1. MgBa₃O₄ (P6̄m2, no. 187): DFT-r2SCAN density 5.41 g/cm³, energy above competing phases 217 meV/atom, cohesive energy 4.99 eV/atom
2. Ga2SnVO4 (P1): r²SCAN+U+rVV10 density 6.12 g/cm³, energy above competing phases 64 meV/atom, states at Fermi level 0.09 per eV per atom
3. Pd₃Si (I4/mcm, no. 140): the learned potential PET-MAD, at its own relaxed structure and not DFT's volume in a learned potential, at its own relaxed structure 14.30 Å³ per atom, formation energy in a learned potential, at its own relaxed structures -0.528 eV per atom, energy above rivals in a learned potential, at its own relaxed structures 81 meV per atom [expt.: Pd3Si (Pnma): formation enthalpy = -252.3 kJ/mol]
4. NiGe₂O₅ (P1, no. 1): r²SCAN+U largest atomic moment 1.69 μB, magnetisation 0.00 T, lead of parallel spins over the best other order -3 meV per magnetic atom
5. BiSc₂Te (Pbcm, no. 57): DFT-r2SCAN formation energy -1.11 eV per atom
6. InCd₅Sb₂As₃(1 0 0) surface (Cc, no. 9): r²SCAN+rVV10 surface energy 0.63 J/m²
7. MnO (I4̄m2, no. 119): r²SCAN+U density 4.46 g/cm³, energy above competing phases -56 meV/atom [expt.: MnO (Fm-3m): density = 5.45 g/cm³ (298 K)]
8. Hf₂CoLaN₄ (P3̄m1, no. 164): DFT-r2SCAN theoretical band gap 0.00 eV
9. MnRhO₅Se (P1̄, no. 2): r²SCAN+U+rVV10 formation energy -1.19 eV per atom
10. LiSbF₆ (R3̄, no. 148): DFT-r2SCAN shear modulus 20 GPa, Young's modulus 44 GPa
11. PtSe (P4₂/mmc, no. 131): DFT-r2SCAN theoretical least direct gap 0.24 eV
12. Ta₇IrHf₄Ba₆Tl₆O₃₆ (P3̄m1, no. 164): DFT-r2SCAN volume 13.7 Å³ per atom
13. In₄C (P1̄, no. 2): DFT-r2SCAN density 6.42 g/cm³, cohesive energy 3.43 eV/atom, states at Fermi level 0.37 per eV per atom
14. MnHfLiH₆ (F4̄3m, no. 216): DFT-r2SCAN volume 6.9 Å³ per atom
15. tungstenite (WS₂) (P6₃/mmc, no. 194): AFQMC on cohesion (with the RPA's size correction) cohesive energy by AFQMC 5.90 eV per atom, share of the cohesive energy that comes from correlation 62 % [expt.: cohesive energy = 5.71 eV per atom (heats of formation)]
16. AlPO₄ (Cm, no. 8): a fit to the RPA's screening (on r²SCAN's bands) inverse range of the screening 1.28 Å⁻¹